MoOBr$_2$ adsorbed on O-precovered Mo(110) with 8.0 O atoms per nm², periodic surface cell of 1.12 square nanometres by r2SCAN+rVV10//rev-vdW-DF2 (remark: the same calculation in rev-vdW-DF2 missed its lab check on clean surfaces; an adsorbed state may be short-lived) → shift in adsorption energy vs. the clean surface (positive if weaker) 1.45 eV
SiH(CH$_3$)$_3$ adsorbed on Ir(111) with a precoverage of 7.8 CH$_3$ nm⁻², periodic surface cell of 1.03 square nanometres by rev-vdW-DF2 (remark: this method missed its lab check on clean surfaces; it may split as it lands) → shift in adsorption energy vs. the clean surface (positive if weaker) 0.13 eV
PF3 adsorbed on Ru(0001) precovered with 3.8 N per nm², 1.59 nm² cell by RPBE//rev-vdW-DF2 (remark: the same calculation in rev-vdW-DF2 missed its lab check on clean surfaces; the clean surface's cell may differ in width) → shift in adsorption energy vs. the clean surface (positive if weaker) 0.24 eV
O adsorbed on the Rh(111) surface with 1.9 preadsorbed EtCp ligands per nm², periodic surface cell of 1.57 square nanometres by optB88-vdW//rev-vdW-DF2 (remark: the same calculation in rev-vdW-DF2 missed its lab check on clean surfaces; the clean surface's cell may differ in width) → shift in adsorption energy vs. the clean surface (positive if weaker) 0.04 eV
Mo((CH3)3CN)2(N(CH3)2)2 adsorbed on Si-terminated tetragonal MoSi2(112) precovered with 15.7 Si per nm², periodic surface cell of 1.65 square nanometres by RPBE//rev-vdW-DF2 (remark: the same calculation in rev-vdW-DF2 missed its lab check on clean surfaces; the surface itself rearranges; the layer rearranges into a lower form than its reference; the search may have missed a lower arrangement of the layer; the layer is metastable; it binds differently on the clean surface) → shift in adsorption energy vs. the clean surface (positive if weaker) -0.32 eV
Ni(iPr-amd)2 adsorbed on Al/Ni-terminated NiAl(110) precovered with 21.9 Ni per nm², 1.64 nm² cell, iPr-amd: N,N'-diisopropylacetamidinate by r2SCAN+rVV10//rev-vdW-DF2 (remark: the same calculation in rev-vdW-DF2 missed its lab check on clean surfaces; may include the slab's own magnetism; it binds differently on the clean surface) → shift in adsorption energy vs. the clean surface (positive if weaker) -1.73 eV